When an O atom (of a hydroxyl; neighbours In at 2.13 Å (which has 6 O), Ga at 2.20 Å (5 O), In at 2.25 Å (6 O); H at 0.974 Å; 0.97 Å from the defect) at interstitial H (charge +1; as a hydroxyl; nearest metals Ga at 2.2 Å, In at 2.6 Å, In at 2.6 Å, In at 2.7 Å and In at 2.7 Å) in a-InGaO (In:Ga = 3:1) (broadening of 1 eV, energy axis shifted so the ZnO peak matches experiment) is calculated with r2SCAN with a full core hole (remark: not checked against measurements; a learned potential made the glass), the peak cross-section of the O K-edge absorption (1st of 5 peaks) is 1.33 Mb, the peak cross-section of the O K-edge absorption (2nd of 5 peaks) is 0.80 Mb, the peak cross-section of the O K-edge absorption (3rd of 5 peaks) is 0.70 Mb, the peak cross-section of the O K-edge absorption (4th of 5 peaks) is 0.74 Mb and the peak cross-section of the O K-edge absorption (5th of 5 peaks) is 0.59 Mb.
We ran rev-vdW-DF2 on WBr5* dissociation into WBr4* and Br* on the Si-terminated (112) surface of tetragonal WSi2 with 7.2 preadsorbed H atoms per nm² (periodic surface cell of 1.24 square nanometres) (remark: the layer rearranges into a higher form than its reference, and a lower one may exist) and found that its W-Br distance in the transition state (breaking bond) is 3.34 Å, its magnitude of the transition state's imaginary frequency (rigid slab) is 33 cm-1, its net Bader charge on the adsorbate in the transition state is -1.41 e and its zero-point correction to the forward barrier is -0.01 eV.
When an O atom (neighbours Ga at 1.85 Å (which has 4 O), Ga at 1.89 Å (4 O), Ga at 2.05 Å (5 O); 2.8 Å from the defect) at an O vacancy (charge +2; the missing O was bonded to 1 In and 2 Ga; nearest metals In at 2.1 Å, Ga at 2.2 Å, Ga at 2.4 Å, Ga at 3.0 Å and Ga at 3.7 Å) in a-InGaO (In:Ga = 1:2) (broadening of 1 eV, energy axis shifted so the ZnO peak matches experiment) is calculated with r2SCAN with a full core hole (remark: such values missed their lab check; a learned potential made the glass; includes a lasting rearrangement of the glass), the onset of the O K-edge absorption (where the cross-section reaches 0.25 Mb) is 532.20 eV, the centroid of the O K-edge absorption (over 528 to 548 eV) is 538.93 eV, the peak energy of the O K-edge absorption (1st of 4 peaks) is 534.5 eV, the peak energy of the O K-edge absorption (2nd of 4 peaks) is 539.8 eV, the peak energy of the O K-edge absorption (3rd of 4 peaks) is 541.3 eV and the peak energy of the O K-edge absorption (4th of 4 peaks) is 546.5 eV.
We ran HISS on N_O near the Al2O3/Al0.25Ga0.75N(0001) interface (amorphous Al2O3 side of interface 1, 1.0 Å in, Al0.25Ga0.75N Ga face (0001), bonded to 2 Al + 1 Ga) (remark: one site in one model; not converged with the cell's size; the same calculation in HSE06 missed its lab check) and found that its effective correlation energy U (charge 0) is 1.80 eV.